With r2SCAN meta-GGA, we obtain for crystalline V3Al on amorphous HfO2 with 7 O/nm² between them (remark: a learned potential made the glass; this method failed its lab check) an effective work function of 4.084 eV.
Calculations on Fm-3m Cu(100) on Fm-3m LaSb(100) with r2SCAN+rVV10 yield a work of separation of 1.74 J/m², a shortest distance across of 2.56 Å and a contact potential of 0.70 eV.
Calculations on Si(110)/SiO2 interface with interstitial Cu, graded model (sheet concentration of 0.8×10¹⁴ atoms/cm²) with r2SCAN meta-GGA (remark: another sort of site lies lower; a nearly equal site gives another shift; includes band bending; an idealized interface; this method failed its lab check) yield a potential step from the dopant (rise of SiO2's bands against Si's) of -0.21 eV.
Calculations on a two-layer Ni2PTe2 slab with r2SCAN+rVV10 yield a normal stiffness of 46.9 GPa/nm, a shear stiffness of 4.3 GPa/nm and a gap between the layers' outermost nuclei of 3.556 Å.
Calculations on a film of largely disordered Au3Cr on a-ZrO2, interfacial oxygen 2 nm⁻² with r2SCAN meta-GGA (remark: a learned potential made the glass; this method failed its lab check) yield an effective work function of 4.874 eV.
Calculations on P63mc CdS(0001)A on R3m MoS2(0001) with r2SCAN+rVV10 with HSE06 band edges yield a valence offset (film less substrate) of -0.15 eV and a conduction offset (film less substrate) of 0.63 eV.
With r2SCAN meta-GGA, we obtain for a film of HfSi on Si(001), with B segregation an interface energy of 1.70 J/m².
Calculations on rock-salt HoS(100)/rhombohedral BiFeO3(11-20) with r2SCAN+rVV10 with HSE06 band edges (remark: this method failed a lab check: a barrier's change between two metals on one substrate; 4f levels left out) yield an electron barrier of 0.74 eV and a hole barrier of 2.64 eV.
Calculations on fcc Cu(111)/cubic TiN(100) with r2SCAN+rVV10 yield a work of separation of 1.80 J/m², a shortest distance across of 2.15 Å and a contact potential of 2.15 eV.
With HSE06 hybrid DFT, we obtain for P in place of Si at the interface of NiSi(010) on Si(001) (1.69×10¹⁴ per cm²) (remark: an idealized interface; the same calculation in r2SCAN failed its lab check) an energy relative to the main interface site (in place of Si, in the interior of Si) of 0.83 eV, an energy relative to the main interface site (in place of Si, in the third atomic layer of Si) of 0.29 eV, an energy relative to the main interface site (in place of Si, in the first atomic layer of NiSi) of 0.00 eV and an energy relative to the main interface site (in place of Si, in the interior of NiSi) of 0.66 eV.
Calculations on cubic CoAl2O4(100) with an orthorhombic RuP2(101) overlayer with r2SCAN+rVV10 with HSE06 band edges yield a valence offset (film less substrate) of 1.33 eV and a conduction offset (film less substrate) of -2.71 eV.
With HSE06+SOC, we obtain for GaN/Al0.625Ga0.375N on GaN(0001) an electron barrier from the first layer into the second of 0.719 eV, a calculated first layer's gap of 3.223 eV and a calculated second layer's gap of 4.310 eV.
Calculations on a film of Sc on InAlP2(001) with r2SCAN with HSE06 band edges (remark: this method failed a lab check: a barrier's change between two contacts on one III–V crystal; this method failed a lab check: a barrier's change between two nitrides or other such compounds on Si or Ge) yield an electron barrier of 0.63 eV and a hole barrier of 1.60 eV.
With r2SCAN+rVV10, we obtain for cubic FeCo(110)/cubic BaZrO3(100) (remark: this method failed a lab check: work of separation) a work of separation of 1.71 J/m².
With r2SCAN+rVV10 with HSE06 band edges, we obtain for cubic GaSb(111)A with a rhombohedral Bi2Se3(0001) overlayer a valence offset (film less substrate) of -0.42 eV.
With r2SCAN+rVV10, we obtain for Pm-3m PdCu3(111) on P63/m AcBr3(10-10) (remark: this method failed a lab check: work of separation) a work of separation of 0.49 J/m².
With r2SCAN+rVV10, we obtain for R-3m PdCoO2(0001) on R-3c CaCO3(10-14) (remark: this method failed a lab check: work of separation) a work of separation of 1.41 J/m².
With r2SCAN meta-GGA, we obtain for a film of TiSi2 on CdS(0001) an interface energy of 0.72 J/m².
Calculations on tetragonal Mo3B2(100)/orthorhombic Rh2S3(100) with r2SCAN+rVV10 with HSE06 band edges (remark: this method failed a lab check: a barrier's change between two metals on one substrate) yield an electron barrier of 0.46 eV and a hole barrier of 0.68 eV.
With r2SCAN+rVV10, we obtain for orthorhombic CsS(101)/rhombohedral GeTe(11-20) a work of separation of 0.42 J/m², a shortest distance across of 2.48 Å and an interface dipole of -3.52 eV.
Calculations on TiSi(001)/Si(111) contact with Sn dopant atoms on interfacial Si sites (sheet concentration of 1.95×10¹⁴ atoms/cm²) with HSE06 hybrid DFT (remark: an idealized interface; the same calculation in r2SCAN failed its lab check) yield a shift of the electron barrier (doped less clean) of -0.05 eV.
Calculations on SnSe monolayer in contact with NiSi2(111) with r2SCAN+rVV10 with HSE06 band edges (remark: the sheet didn't stay whole; this method failed a lab check: a barrier's change between two contacts, against spectra) yield an electron barrier of 0.862 eV and a hole barrier of 0.683 eV.
Calculations on CuPd(110) on a Ni2B(101) (CuAl2 structure) substrate with r2SCAN+rVV10 yield a work of separation of 3.85 J/m², a work of adhesion (at most twice the metal's surface energy) of 3.85 J/m², a contact angle of 14 degrees and a spacing of 1.83 Å.
Calculations on Ir on CdZnTe2(110) with r2SCAN meta-GGA yield an interface energy of 1.43 J/m².
Calculations on Pm-3n W(100) on C2/m Ta2Te3(20-1) with r2SCAN+rVV10 yield a work of separation of 1.66 J/m², a shortest distance across of 2.63 Å and a contact potential of 0.09 eV.
Calculations on Fm-3m ZrN(100) on P63/mmc Ru(0001) with r2SCAN+rVV10 yield a work of separation of 3.09 J/m², a shortest distance across of 2.29 Å and a contact potential of -2.96 eV.
With r2SCAN+rVV10 with HSE06 band edges, we obtain for tetragonal CuGaS2(110) with a cubic ZnS(110) overlayer (remark: this method missed its lab check) a conduction offset (film less substrate) of 0.31 eV.
With r2SCAN+rVV10 with HSE06 band edges, we obtain for monolayer WSi2N4 on IrTe2 (remark: this method failed a lab check: a barrier's change between two contacts, against spectra) an electron barrier of 1.975 eV and a hole barrier of 0.719 eV.
Calculations on orthorhombic Cr3C2(001)/cubic ScPdSb(100) with r2SCAN+rVV10 (remark: this method failed a lab check: work of separation) yield a work of separation of 2.66 J/m².
Calculations on a film of NiZn on SiGe(001) with r2SCAN meta-GGA yield an interface energy of 0.65 J/m².
With r2SCAN+rVV10 with HSE06 band edges, we obtain for hexagonal WS2(0001) with an orthorhombic BaMgF4(010) overlayer a valence offset (film less substrate) of -4.78 eV and a conduction offset (film less substrate) of 3.18 eV.
With r2SCAN+rVV10, we obtain for Sn(100) on a Pt2Si(112) (ThH2 structure) substrate (remark: this method failed its lab check) a work of separation of 1.73 J/m², a work of adhesion (at most twice the metal's surface energy) of 1.19 J/m² and a contact angle of 0 degrees.